DFT results

With G₀W₀@r2SCAN (with r2SCAN's spin-orbit coupling added), we obtain for Zn4TeSe3 (P-43m) a calculated excess of the least direct gap over the band gap by G0W0 with spin-orbit coupling of 0.00 eV.
With G₀W₀@r2SCAN (with r2SCAN's spin-orbit coupling added), we obtain for scheelite-type hafnium germanate a calculated excess of the least direct gap over the band gap by G0W0 with spin-orbit coupling of 0.12 eV.
With G₀W₀@r2SCAN (with r2SCAN's spin-orbit coupling added), we obtain for barium zincate (BaZnO2) (P3121, No. 152) a calculated excess of the least direct gap over the band gap by G0W0 with spin-orbit coupling of 0.02 eV.